Simulation summary

When a Li interstitial in B4C [No. 8] is calculated with r2SCAN meta-GGA, the Bader charge of the Li atom (defect charge +1) is 0.83 e.
We ran r2SCAN meta-GGA on a Li atom occupying an Al lattice site in Al3YN4 [No. 8] (chemically ordered alloy, 2a site, 4 N neighbors, mean bond length 1.95 Å) (remark: this charge state isn't settled) and found that its Bader charge of the Li atom (defect charge +2) is 0.87 e and its Bader charge of the Li atom (defect charge +1) is 0.87 e.
We ran r2SCAN meta-GGA on a Li interstitial in Al3GaP4 [No. 215] (chemically ordered alloy) and found that its Bader charge of the Li atom (defect charge +1) is 0.86 e.